Simulation summary

CoNiPBr [#156]; PBE; magnetization M 0.49 μ_B/atom
ordered Ta1.5Nb1.5Sb [#25]; PET-OMat-S (machine-learned potential); formation energy from the elements -0.17 eV per atom